aqueous-phase Si(GeH3)(SiH3)(OH)-H, before any attack on the bond shown by the dash by B3LYP-D4/C-PCM => Si–H distance to the leaving group 1.485 angstrom
ligand redistribution SiHCl3(g) + SiH(CH3)3(g) → SiH2Cl2(g) + SiCl(CH3)3(g) by ωB97X-D3(BJ) => r_Si–H (new bond in product 1) 1.47 angstrom, MBO of the newly formed Si–H bond in product 1 0.94, Hirshfeld charge of Si in the first product 0.35 e, new Si–Cl bond length in the second product 2.08 angstrom, second-product Mayer bond order for the newly created Si–Cl bond 1.09, Hirshfeld charge on Si in the second product 0.39 e